Calculated properties

| Formula | System | Functional | Remark | Result |
|---|---|---|---|---|
| OH- and NH-terminated β-Si$_3$N$_4$(0001) (6.0 OH/nm², 6.0 NH/nm²) | reaction Hacac → acac* + H* (by O-H scission, opening one of the surface's Si-N bonds; Hacac = acetylacetone (enol)), 1.50 nm² supercell, gas pressure 10 Pa | transition-state theory on optB88-vdW//r2SCAN+rVV10 | r2SCAN+rVV10 missed its lab check on sticking probabilities; the product can fall back, so it assumes a further step that takes 1 s; the slab has a lower form; with estimated vibrations | log10 of the net turnover frequency in s⁻¹ at 150 °C, neglecting competing reactions -22.9; log10 of the net turnover frequency in s⁻¹ at 250 °C, neglecting competing reactions -21.3; log10 of the net turnover frequency in s⁻¹ at 350 °C, neglecting competing reactions -20.2; log10 of the net turnover frequency in s⁻¹ at 450 °C, neglecting competing reactions -19.4 |
| amorphous oxide of In and Zn in the atomic ratio 1:2 | O atom (bonded to 1 In and 3 Zn at 1.93 to 2.16 Å), defect-free quenched configuration #1 | r2SCAN with semicore states | such values missed their lab check; a learned potential made the glass | C_Q(¹⁷O) -2.31 MHz |
| reaction (MeCp)* + O* → cyclo[C(CH2)CHCHCHCH]* + OH* on Ir(211) | - | harmonic transition-state theory on RPBE//rev-vdW-DF2 | - | log10 of the forward reaction rate per site in s⁻¹ at unit coverages and 200 °C -4.1; log10 of the forward reaction rate per site in s⁻¹ at unit coverages and 300 °C -1.2; log10 of the forward reaction rate per site in s⁻¹ at unit coverages and 400 °C 0.9; log10 of the reverse rate constant in s⁻¹ at 300 °C, per site at unit coverages -1.1 |
| N occupying the oxygen site in amorphous 3:1:1 In-Ga-Zn oxide | at the oxygen site with four indium nearest neighbours at 2.10, 2.18, 2.23 and 2.40 Å prior to defect formation | HISS | a learned potential made the glass; not checked against measurements, and a related check on crystals missed; one site in one model | (1+/1-) level's depth below the conduction band minimum 1.59 eV; (1+/1-) level relative to the valence band maximum 1.64 eV |